DFT results

| formula | symmetry | system | measured | method | remark | result |
|---|---|---|---|---|---|---|
| Cu2BeSiSe2S2 | Pc | - | - | HSE06 with spin-orbit coupling where it matters, at 300 K | - | density-of-states mass of the holes in HSE06 0.98 mₑ |
| hexagonal ordered W1.5Mo0.5N3 | P63/mcm, no. 193 | rich: N | - | PBEsol | - | surface energy of the lowest termination of the easiest face at the N-rich limit 2.20 J/m² |
| tetragonal BaCu2F2SeSrTe | P4/nmm, no. 129 | - | - | HSE06 | - | calculated least direct gap 2.16 eV; energy above competing phases 21 meV/atom |
| orthorhombic Hg2ITl | Cmcm, no. 63 | - | - | HSE06 with spin-orbit coupling | - | calculated band gap 0.27 eV |
| h-zirconium ruthenium phosphide | - | - | - | r²SCAN | - | density 8.12 g/cm³; energy above competing phases 17 meV/atom; cohesive energy 6.33 eV/atom; states at Fermi level 0.76 per eV per atom |
| monoclinic BeS2Zn | Cm, no. 8 | - | - | r²SCAN | - | shear modulus 49 GPa; Young's modulus 124 GPa |
| double perovskite tricalcium tungstate | - | - | formation enthalpy -2930.5 kJ/mol (298 K) | r2SCANh | - | formation energy -3.05 eV/atom |
| Na2Ca(CO3)2 | P-4 | (111) surface | - | r²SCAN | perhaps lowered by a distortion | surface energy 0.50 J/m2 |
| tetragonal C3Si | I-42d, no. 122 | - | - | HSE06 | - | calculated least direct gap 2.34 eV |
| tetragonal Ni3P3Zr | I4/mmm, no. 139 | - | - | r²SCAN | - | formation energy -0.77 eV/atom |
| NaSrRu3As3 | P4/nmm | - | - | r2SCAN+rVV10 | - | density 6.86 g/cm³; energy above competing phases 4 meV/atom; cohesive energy 4.69 eV/atom; states at Fermi level 0.30 per eV per atom |
| monoclinic Cu3LiS7Si2Zn | Cc, no. 9 | - | - | r²SCAN | - | shear modulus 33 GPa; Young's modulus 86 GPa |
| tetragonal LaMg2Zn4 | I4/mmm, no. 139 | (211) surface | - | r²SCAN | - | work function 3.66 eV |
| Zn2TeS | I-42d | - | - | r2SCAN+rVV10 | - | bulk modulus 65 GPa |
| monoclinic HgO24Sr7Zn16 | P2/m, no. 10 | - | - | HSE06 | - | formation energy -1.78 eV/atom |
| monoclinic In6Mo23Rb2S14Se10W | Pm, no. 6 | - | - | r2SCAN+rVV10 | - | formation energy -0.63 eV/atom |